According to transition-state theory on r2SCAN+rVV10, the etch step (*Si)2(*SiCl)SiCl + CF2(g) → (*Si)(*SiCl)SiCl-CF2-*Si (CF2 inserting into the Si-Si back bond) on silicon (100) surface in the 2×1 reconstruction with one chlorine atom at each end of every dimer (in-plane cell area of 1.18 nm²) (remark: this method missed its lab check on barriers) has a base-10 logarithm of the reaction rate in s⁻¹ per unoccupied site, starting from the gaseous reactant at 1 Torr and 25 °C of -3.5, a base-10 logarithm of the reaction rate in s⁻¹ per unoccupied site, starting from the gaseous reactant at 1 Torr and 250 °C of -1.8, a base-10 logarithm of the reaction rate in s⁻¹ per unoccupied site, starting from the gaseous reactant at 1 Torr and 600 °C of -0.7 and a decadic logarithm of the barrier-crossing rate constant in s⁻¹ from the adsorbed state at 25 °C of 4.8.